pseudowollastonite-type strontium metasilicate, -0.5% equibiaxial strain in (010) by DFT (r2SCAN) → mean electron mass 0.47 m_e